{"formula": "BiZn₃Sr₃As₂H₃", "sg": "R3, #146", "case": "at 10 gigapascals", "xc": "HSE", "computed minimum vertical band gap [eV]": 2.202}
{"formula": "Cd5S3Te2", "sg": "Imm2", "xc": "Stillinger-Weber (force field)", "atomic volume [A^3/atom]": 28.2}